Calculated properties

An ultrathin sheet of beta-GaS (P63/mmc) (2-layer slab) was studied in PBE+D4, where its ionisation energy equals 5.99 eV. As measured, GaS (P63/mmc) has an ionisation energy of 6.5 eV.
the Ag2CO3 (001) surface (P21/m) (10.0 Å thin film) was studied in RPBE, where its ionisation energy equals 5.83 eV.